First-principles data

formula; space group; theory; conduction-band density-of-states effective mass [m_0]; conduction band effective density of states Nc at room temperature [per cm³]; gap to the next-higher conduction band in the same spin channel [eV]; ΔE from CBM to opposite-spin CBM [eV]; valence-band hole effective mass [m_0]; m*_DOS,h [m_0]
EuBr3·6H2O; P2/c, monoclinic; r²SCAN+rVV10; 17; 1.8e+21; 0.00; 3.98; 7.6; 5.9